Mg_6 on bare Si(100)-p(2×2) featuring buckled surface dimers, no passivation, most stable structure located, not reacted with the substrate; r2SCAN+rVV10 (remark: this method missed its lab check); formation energy per metal atom (reference: bulk metal): -0.35 eV; average binding energy per atom of the supported cluster, free-atom reference (positive = bound): 2.16 eV; energy required to break up into separate 4- and 2-atom clusters on the surface: 0.01 eV; energy required to break up into separate 3- and 3-atom clusters on the surface: 0.62 eV
a 3-atom Co cluster on bare α-MoO3(010), lowest form found, unreacted with the surface; r2SCAN+rVV10 (remark: this method missed its lab check; may include a change of the surface itself; an atom lies within the surface; the reference is hcp Co, though this method puts fcc lower); formation energy per metal atom (reference: bulk metal): 1.01 eV
adsorbed Al 2-mer on clean rutile-type TiO₂(110), most stable structure located, not reacted with the substrate; r2SCAN+rVV10 (remark: this method missed its lab check; an atom lies within the surface; the lowest form lies wholly beneath the top layer; depends on the slab's thickness); formation energy per metal atom (reference: bulk metal): -1.26 eV; average binding energy per atom of the supported cluster, free-atom reference (positive = bound): 5.00 eV
2-atom molybdenum nucleus on the clean monoclinic WO₃(001) surface, most stable structure located, not reacted with the substrate; DFT-PBEsol (remark: the same calculation in r2SCAN+rVV10 missed its lab check; may include a change of the surface itself); formation energy per metal atom (reference: bulk metal): 1.76 eV; average binding energy per atom of the supported cluster, free-atom reference (positive = bound): 5.36 eV
a 6-atom Rh cluster on bare monoclinic ZrO2(-111), lowest form found, unreacted with the surface; r2SCAN+rVV10 (remark: this method missed its lab check); formation energy per metal atom (reference: bulk metal): 1.88 eV; average binding energy per atom of the supported cluster, free-atom reference (positive = bound): 3.91 eV; energy required to break up into separate 4- and 2-atom clusters on the surface: 1.84 eV; energy required to break up into separate 3- and 3-atom clusters on the surface: 2.48 eV
a 3-atom Mg cluster on bare monoclinic HfO2(-111), lowest form found, unreacted with the surface; r2SCAN+rVV10 (remark: this method missed its lab check); formation energy per metal atom (reference: bulk metal): 0.56 eV; average binding energy per atom of the supported cluster, free-atom reference (positive = bound): 1.26 eV
cluster of 2 Ni atoms on pristine, unpassivated wurtzite ZnO(101̄0), most stable structure located, not reacted with the substrate; r2SCAN+rVV10 (remark: this method missed its lab check); formation energy per metal atom (reference: bulk metal): 1.77 eV; average binding energy per atom of the supported cluster, free-atom reference (positive = bound): 3.08 eV
niobium cluster (n = 2) on a monolayer WS₂ support, most stable structure located, not reacted with the substrate; DFT-PBEsol (remark: the same calculation in r2SCAN+rVV10 missed its lab check); formation energy per metal atom (reference: bulk metal): 3.59 eV
a 6-atom Ni cluster on α-cristobalite SiO2(101) with 2.4 OSiMe3 and 2.4 OH per nm², lowest form found, unreacted with the surface; DFT-PBEsol (remark: the same calculation in r2SCAN+rVV10 missed its lab check; may include a change of the surface itself; an atom lies within the surface; rests on an intact structure that is metastable against reacting with the surface); formation energy per metal atom (reference: bulk metal): 2.14 eV; average binding energy per atom of the supported cluster, free-atom reference (positive = bound): 3.32 eV; energy required to break up into separate 4- and 2-atom clusters on the surface: 3.02 eV; energy required to break up into separate 3- and 3-atom clusters on the surface: 2.50 eV
rhenium cluster (n = 5) on a monolayer MoTe₂ support, most stable structure located, not reacted with the substrate; DFT-PBEsol (remark: the same calculation in r2SCAN+rVV10 missed its lab check; rests on an intact structure that is metastable against reacting with the surface); formation energy per metal atom (reference: bulk metal): 3.49 eV; average binding energy per atom of the supported cluster, free-atom reference (positive = bound): 5.30 eV; energy required to break up into separate 3- and 2-atom clusters on the surface: 5.87 eV
a 3-atom Pd cluster on bare β-Si3N4(0001), lowest form found, unreacted with the surface; r2SCAN+rVV10 (remark: this method missed its lab check; this method wrongly makes the bulk metal magnetic; the surface is metastable, as it has a lower form); formation energy per metal atom (reference: bulk metal): 0.03 eV